Simulation summary

Within DFT-r2SCAN, Au2Ti6N5 (R-3m) is found to have an energy above the lowest-energy combination of other phases of 25 meV per atom.